First-principles data

When GaN (P63mc) is measured, the bulk modulus is 188 GPa (hexagonal). We ran GGA-PBE on wurtzite GaN and found that its incompressibility is 183 GPa.